Calculated properties

Within r2SCAN+rVV10 shifted to the HSE06 gap, Cs₂TaNiSe₄ in No. 15 is found to have a refractive index at long wavelengths of 2.13, an electronic permittivity of 4.52, a refractive index at 589 nm of 2.24, a birefringence at long wavelengths of 0.235, a birefringence at 589 nm of 0.298 and an onset of direct absorption at 1 per μm of 2.44 eV.